- elementary step Co(CH₂CCH₂)(CO)₂* + * → Co(CH₂CCH₂)(CO)* + CO* on Co(0001): rev-vdW-DF2 (remark: the saddle has no imaginary mode on a rigid slab; an earlier saddle may be higher) length of the breaking Co-O bond in the transition state 2.44 Å, net Bader charge of the adsorbate at the transition state -1.24 e, zero-point vibrational energy correction to the forward reaction barrier -0.01 eV